Compound; Symmetry; Case; Method; Result
HfGeO4; I41/a; Fe on Ge's site; the study of a defect (r²SCAN, along one configuration coordinate); "defect emission linewidth (FWHM) at T = 300 K 0.73 eV; HR factor of the defect 13.9"
monoclinic CuNbO3; C2/m; substitutional Ru on the Cu site; the study of a defect (r²SCAN, along one configuration coordinate); "defect emission linewidth (FWHM) at T = 300 K 0.37 eV; HR factor of the defect 5.2"
cubic InAl3P4; P-43m; substitutional Fe on the Al site; the study of a defect (r²SCAN, along one configuration coordinate); defect emission linewidth (FWHM) at T = 300 K 0.17 eV
AgCuHgSiSe4; I-4; Bi on Si's site; the study of a defect (r²SCAN, along one configuration coordinate); defect emission linewidth (FWHM) at T = 300 K 0.19 eV
tetragonal MgCdSi2P4; I-4; substitutional Ir on the Si site; the study of a defect (r²SCAN, along one configuration coordinate); "defect emission linewidth (FWHM) at T = 300 K 0.26 eV; HR factor of the defect 6.5"
beta-lead monoxide; Pbcm; substitutional K on the Pb site; the study of a defect (r²SCAN+rVV10, along one configuration coordinate); "defect emission linewidth (FWHM) at T = 300 K 0.55 eV; HR factor of the defect 22.1"
wolframite-type scandium tantalate; -; substitutional N on the O site; the study of a defect (r²SCAN, along one configuration coordinate); "defect emission linewidth (FWHM) at T = 300 K 0.70 eV; HR factor of the defect 22.0"
trigonal Mg4CdSe5; P3m1; substitutional Cu on the Mg site; the study of a defect (r²SCAN+rVV10, along one configuration coordinate); "defect emission linewidth (FWHM) at T = 300 K 0.22 eV; HR factor of the defect 5.2"